| compound | space group | case | theory | remark | result |
|---|---|---|---|---|---|
| 2H-aluminium nitride | - | Al-site Pb, charge +1, no free-carrier scattering, 1e20 defects/cm³, averaged over directions | r²SCAN + T-matrix and Boltzmann transport | this method missed its lab check on dopants that give free carriers; the defect's scattering is probably a little low | lattice thermal conductivity κL at 300 K including only the force-constant perturbation of the defect 237 W/m·K |
| 4H-carborundum | - | Si-site Zn, 4H polytype, hexagonal (h) Si site, neutral, 2 unpaired electrons, averaged over directions | HSE06 (partly with r²SCAN force constants) + T-matrix and Boltzmann transport | the same calculation in r2SCAN missed its lab check; leaves out scattering by the defect's spin or reorientation; rough, as its electronic state depends on the k-points | lattice contribution to the thermal conductivity at 300 K with 1 × 10¹⁷ defects per cm³ 467 W/m·K; phononic thermal conductivity at 300 K with 1 × 10¹⁸ defects per cubic centimeter 436 W/m·K; lattice thermal conductivity at 300 K for a defect concentration of 1 × 10¹⁹ cm⁻³ 331 W/m·K; κL at 300 K with 1 × 10²⁰ defects/cm³ 169 W/m·K |
| monoclinic hafnium(IV) oxide | - | O-site H, threefold O site, charge -1, H relaxed off the site, no free-carrier scattering, averaged over directions | PBEsol (partly with r²SCAN force constants) + T-matrix and Boltzmann transport | the same calculation in r2SCAN missed its lab check on dopants that give free carriers; the defect's scattering is probably a little low; the change in the bonds probably reaches beyond the atoms calculated; the host's anharmonic force constants fit less well than usual; rough, as an atom is too loosely held to be harmonic | lattice contribution to the thermal conductivity at 300 K with 1 × 10¹⁷ defects per cm³ 13.1 W/m·K; phononic thermal conductivity at 300 K with 1 × 10¹⁸ defects per cubic centimeter 13.1 W/m·K; lattice thermal conductivity at 300 K for a defect concentration of 1 × 10¹⁹ cm⁻³ 12.7 W/m·K; κL at 300 K with 1 × 10²⁰ defects/cm³ 10.1 W/m·K; phonon heat conductivity for 1 × 10²¹ defects per cubic centimeter at 300 K 5.31 W/m·K |
| α-Ga2O3 | R-3c | averaged over directions | r²SCAN + Boltzmann transport (3- and 4-phonon and isotope scattering) | not checked against measurements | kL (T = 300 K, boundary scattering length 20 nm) 5.99 W/m·K; kL (T = 300 K, boundary scattering length 100 nm) 9.34 W/m·K; kL (T = 300 K, boundary scattering length 1000 nm) 13.8 W/m·K |
| corundum (aluminum(III) oxide) | - | Al-site Ni, charge +1, no free-carrier scattering, averaged over directions | HSE06 (partly with r²SCAN force constants) + T-matrix and Boltzmann transport | the same calculation in r2SCAN missed its lab check on dopants that give free carriers; the defect's scattering is probably a little low | lattice contribution to the thermal conductivity at 300 K with 1 × 10¹⁷ defects per cm³ 37.3 W/m·K; phononic thermal conductivity at 300 K with 1 × 10¹⁸ defects per cubic centimeter 37.3 W/m·K; lattice thermal conductivity at 300 K for a defect concentration of 1 × 10¹⁹ cm⁻³ 37.0 W/m·K; κL at 300 K with 1 × 10²⁰ defects/cm³ 34.1 W/m·K; phonon heat conductivity for 1 × 10²¹ defects per cubic centimeter at 300 K 23.3 W/m·K |
| B1 magnesium monoxide | - | Mg-site La, charge +1, no free-carrier scattering, 1e20 defects/cm³ | r²SCAN + T-matrix and Boltzmann transport | this method missed its lab check on dopants that give free carriers; the defect's scattering is probably a little low | kL (T = 300 K, boundary scattering length 20 nm) 14.8 W/m·K; kL (T = 300 K, boundary scattering length 100 nm) 21.5 W/m·K; kL (T = 300 K, boundary scattering length 1000 nm) 27.4 W/m·K |
| cubic boron nitride | - | B-site Mg, charge -1, no free-carrier scattering, 1e20 defects/cm³ | r²SCAN + T-matrix and Boltzmann transport | this method missed its lab check on dopants that give free carriers; the defect's scattering is probably a little low | kL (T = 300 K, boundary scattering length 20 nm) 54.9 W/m·K; kL (T = 300 K, boundary scattering length 100 nm) 129 W/m·K; kL (T = 300 K, boundary scattering length 1000 nm) 232 W/m·K |
| wurtzite beryllium monoxide | P6₃mc, no. 186 | O-site N, charge -1, no free-carrier scattering, 1e20 defects/cm³, averaged over directions | HSE06 (partly with r²SCAN force constants) + T-matrix and Boltzmann transport | the same calculation in r2SCAN missed its lab check on dopants that give free carriers; the change in the bonds probably reaches beyond the atoms calculated | lattice thermal conductivity at 300 K with defect scattering from the mass difference only 377 W/m·K |
| ZnInGaO4 | R3m | vacancy on O's site, ordered model, (1 Ga + 3 In)-coordinated O site, charge +2, no free-carrier scattering, averaged over directions | PBEsol (partly with r²SCAN force constants) + T-matrix and Boltzmann transport | the same calculation in r2SCAN missed its lab check on dopants that give free carriers; the defect's scattering is probably a little low; the real, disordered material conducts heat much less well; a lower structure may have been missed; this charge state may not be the stable one | lattice contribution to the thermal conductivity at 300 K with 1 × 10¹⁷ defects per cm³ 23.2 W/m·K; phononic thermal conductivity at 300 K with 1 × 10¹⁸ defects per cubic centimeter 23.2 W/m·K; lattice thermal conductivity at 300 K for a defect concentration of 1 × 10¹⁹ cm⁻³ 22.6 W/m·K; κL at 300 K with 1 × 10²⁰ defects/cm³ 19.5 W/m·K; phonon heat conductivity for 1 × 10²¹ defects per cubic centimeter at 300 K 12.2 W/m·K |
| zinc-blende gallium(III) antimonide | - | Ga-site B, neutral, 1e20 defects/cm³ | r²SCAN + T-matrix and Boltzmann transport | this method missed its lab check | kL (T = 300 K, boundary scattering length 20 nm) 3.79 W/m·K; kL (T = 300 K, boundary scattering length 100 nm) 8.06 W/m·K; kL (T = 300 K, boundary scattering length 1000 nm) 16.4 W/m·K |
| beta-trisilicon tetranitride | P6₃/m, no. 176 | O in an interstitial position, charge -2, no free-carrier scattering, 1e20 defects/cm³ | r²SCAN + T-matrix and Boltzmann transport | this method missed its lab check on dopants that give free carriers; the defect's scattering is probably a little low; this method makes the pure crystal's conductivity far too high | lattice thermal conductivity perpendicular to the c axis at 300 K 86.4 W/m·K; phonon thermal conductivity parallel to the c-axis at T = 300 K 167 W/m·K |
| cubic indium monophosphide | F-43m, no. 216 | In-site Mn, charge -1, 5 unpaired electrons, no free-carrier scattering | r²SCAN + T-matrix and Boltzmann transport | this method missed its lab check on dopants that give free carriers; the defect's scattering is probably a little low; leaves out scattering by the defect's spin or reorientation; the change in the bonds probably reaches beyond the atoms calculated | lattice contribution to the thermal conductivity at 300 K with 1 × 10¹⁷ defects per cm³ 64.1 W/m·K; phononic thermal conductivity at 300 K with 1 × 10¹⁸ defects per cubic centimeter 63.5 W/m·K; lattice thermal conductivity at 300 K for a defect concentration of 1 × 10¹⁹ cm⁻³ 58.0 W/m·K; κL at 300 K with 1 × 10²⁰ defects/cm³ 36.5 W/m·K; phonon heat conductivity for 1 × 10²¹ defects per cubic centimeter at 300 K 15.3 W/m·K |
| zinc-blende gallium monophosphide | - | H in an interstitial position, charge +1, no free-carrier scattering, 1e20 defects/cm³ | PBEsol (partly with r²SCAN force constants) + T-matrix and Boltzmann transport | the same calculation in r2SCAN missed its lab check on dopants that give free carriers; the defect's scattering is probably a little low; rough, as an atom is too loosely held to be harmonic | lattice thermal conductivity at 300 K with defect scattering from force-constant changes only (defect mass neglected) 29.5 W/m·K |
| wurtzite InN | P63mc | Zn on In's site, charge -1, no free-carrier scattering, 1e20 defects/cm³, averaged over directions | PBEsol (partly with r²SCAN force constants) + T-matrix and Boltzmann transport | the same calculation in r2SCAN missed its lab check on dopants that give free carriers; the defect's scattering is probably a little low; the host's gap nearly or wholly closes in this functional | kL (T = 300 K, boundary scattering length 20 nm) 10.9 W/m·K; kL (T = 300 K, boundary scattering length 100 nm) 27.2 W/m·K; kL (T = 300 K, boundary scattering length 1000 nm) 55.8 W/m·K |
| zinc-blende aluminium arsenide | F-43m, no. 216 | O in an interstitial position, charge -2, no free-carrier scattering, 1e20 defects/cm³ | HSE06 (partly with r²SCAN force constants) + T-matrix and Boltzmann transport | the same calculation in r2SCAN missed its lab check on dopants that give free carriers; the defect's scattering is probably a little low | lattice thermal conductivity at 300 K with defect scattering from force-constant changes only (defect mass neglected) 34.9 W/m·K |
| c-elemental silicon | - | Mo substitutional, neutral, 2 unpaired electrons | HSE06 (partly with r²SCAN force constants) + T-matrix and Boltzmann transport | the same calculation in r2SCAN missed its lab check; leaves out scattering by the defect's spin or reorientation; rough, as it's largely extrapolated to long waves; from a small supercell, whose images affect the defect strongly | phonon heat conductivity for 1 × 10²¹ defects per cubic centimeter at 300 K 26.1 W/m·K |
| zinc-blende gallium monoarsenide | F-43m, no. 216 | O in an interstitial position, neutral, 1e20 defects/cm³ | r²SCAN + T-matrix and Boltzmann transport | this method missed its lab check; rough, as an atom is too loosely held to be harmonic; its structure depends on the supercell's size | kL (T = 300 K, boundary scattering length 20 nm) 6.10 W/m·K; kL (T = 300 K, boundary scattering length 100 nm) 12.5 W/m·K; kL (T = 300 K, boundary scattering length 1000 nm) 21.8 W/m·K |
| zinc-blende indium monoarsenide | F-43m, no. 216 | As-site F, charge +2, F relaxed off the site, no free-carrier scattering | PBEsol (partly with r²SCAN force constants) + T-matrix and Boltzmann transport | the same calculation in r2SCAN missed its lab check on dopants that give free carriers; the defect's scattering is probably a little low; the host's gap nearly or wholly closes in this functional; rough, as a distortion around the defect is nearly unstable | lattice contribution to the thermal conductivity at 300 K with 1 × 10¹⁷ defects per cm³ 20.6 W/m·K; phononic thermal conductivity at 300 K with 1 × 10¹⁸ defects per cubic centimeter 19.5 W/m·K; lattice thermal conductivity at 300 K for a defect concentration of 1 × 10¹⁹ cm⁻³ 14.4 W/m·K; κL at 300 K with 1 × 10²⁰ defects/cm³ 7.14 W/m·K; phonon heat conductivity for 1 × 10²¹ defects per cubic centimeter at 300 K 2.76 W/m·K |
| cubic diamond (carbon) | - | Mo substitutional, charge +1, 1 unpaired electron, no free-carrier scattering, 1e20 defects/cm³ | PBEsol (partly with r²SCAN force constants) + T-matrix and Boltzmann transport | the same calculation in r2SCAN missed its lab check on dopants that give free carriers; leaves out scattering by the defect's spin or reorientation; rough, as its electronic state depends on the k-points; sensitive to a small gap between the defect's levels | lattice thermal conductivity at 300 K with defect scattering from the mass difference only 557 W/m·K; lattice thermal conductivity κL at 300 K including only the force-constant perturbation of the defect 380 W/m·K |
| diamond-cubic germanium | - | H in an interstitial position, charge +1, no free-carrier scattering | r²SCAN + T-matrix and Boltzmann transport | this method missed its lab check on dopants that give free carriers; rough, as an atom is too loosely held to be harmonic | lattice contribution to the thermal conductivity at 300 K with 1 × 10¹⁷ defects per cm³ 60.4 W/m·K; phononic thermal conductivity at 300 K with 1 × 10¹⁸ defects per cubic centimeter 60.2 W/m·K; lattice thermal conductivity at 300 K for a defect concentration of 1 × 10¹⁹ cm⁻³ 59.1 W/m·K; κL at 300 K with 1 × 10²⁰ defects/cm³ 52.3 W/m·K; phonon heat conductivity for 1 × 10²¹ defects per cubic centimeter at 300 K 35.3 W/m·K |
| wurtzite zinc monoxide | P6₃mc, no. 186 | O-site P, charge -1, no free-carrier scattering, 1e20 defects/cm³, averaged over directions | r²SCAN + T-matrix and Boltzmann transport | this method missed its lab check on dopants that give free carriers; the defect's scattering is probably a little low; the change in the bonds probably reaches beyond the atoms calculated | lattice thermal conductivity κL at 300 K including only the force-constant perturbation of the defect 35.2 W/m·K |
| aluminium antimonide (AlSb) | F-43m, no. 216 | Al-site B, neutral, 1e20 defects/cm³ | r²SCAN + T-matrix and Boltzmann transport | this method missed its lab check | kL (T = 300 K, boundary scattering length 20 nm) 4.75 W/m·K; kL (T = 300 K, boundary scattering length 100 nm) 10.7 W/m·K; kL (T = 300 K, boundary scattering length 1000 nm) 22.0 W/m·K |